- Ge4Ir3Rh in Pm: DFT-r2SCAN ⟨q_Bader⟩(Rh) -0.36 e, ⟨q_Bader⟩(Ir) -0.64 e, ⟨q_Bader⟩(Ge) 0.57 e